Calculated properties

LaInSn2 [P4/mmm]
functional: r²SCAN
ε_2^inter(3 eV): 12
ε_2^inter(5 eV): 6.9

Sc2ZrPd5 [Pbam]
functional: r²SCAN
ε_2^inter(3 eV): 13
ε_2^inter(5 eV): 12

Ba8Ag2Au3 [Cmmm, orthorhombic]
functional: r²SCAN
ε_2^inter(3 eV): 5.3
ε_2^inter(5 eV): 4.3

TaRuIrZn [F-43m]
functional: r²SCAN
ε_2^inter(0.5 eV): 16
ε_2^inter(0.75 eV): 17
ε_2^inter(1 eV): 20
ε_2^inter(1.25 eV): 24
ε_2^inter(1.5 eV): 27
ε_2^inter(2 eV): 27

Mn2Pd4AlSn [R-3m, rhombohedral]
functional: r²SCAN
ε_2^inter(0.5 eV): 97
ε_2^inter(0.75 eV): 33
ε_2^inter(1 eV): 17
ε_2^inter(1.25 eV): 9.8
ε_2^inter(1.5 eV): 8.3
ε_2^inter(2 eV): 7.1

YMg2Rh [Cmcm, orthorhombic]
functional: r²SCAN
ε_2^inter(3 eV): 11
ε_2^inter(5 eV): 4.9

VFePt6 [P4/mmm, tetragonal]
functional: r²SCAN
ε_2^inter(0.5 eV): 59
ε_2^inter(0.75 eV): 58
ε_2^inter(1 eV): 56
ε_2^inter(1.25 eV): 46
ε_2^inter(1.5 eV): 53
ε_2^inter(2 eV): 39

Sr2TiRh4As3 [P-4m2, tetragonal]
functional: r²SCAN
ε_2^inter(0.5 eV): 53
ε_2^inter(0.75 eV): 26
ε_2^inter(1 eV): 24
ε_2^inter(1.25 eV): 20
ε_2^inter(1.5 eV): 15
ε_2^inter(2 eV): 16

Cu8ZnIn3 [R3m, rhombohedral]
functional: r²SCAN
ε_2^inter(3 eV): 9.5
ε_2^inter(5 eV): 6.0

Sc4RuCu2 [R-3m, rhombohedral]
functional: r²SCAN
ε_2^inter(0.5 eV): 60
ε_2^inter(0.75 eV): 49
ε_2^inter(1 eV): 35
ε_2^inter(1.25 eV): 18
ε_2^inter(1.5 eV): 13
ε_2^inter(2 eV): 14

Y3HfNi8 [R3m, rhombohedral]
functional: r²SCAN
ε_2^inter(0.5 eV): 62
ε_2^inter(0.75 eV): 85
ε_2^inter(1 eV): 46
ε_2^inter(1.25 eV): 36
ε_2^inter(1.5 eV): 37
ε_2^inter(2 eV): 26

Ba2Pd4InBi3 [P-4m2, tetragonal]
functional: r2SCAN+rVV10
ε_2^inter(0.5 eV): 71
ε_2^inter(0.75 eV): 40
ε_2^inter(1 eV): 21
ε_2^inter(1.25 eV): 22
ε_2^inter(1.5 eV): 18
ε_2^inter(2 eV): 8.1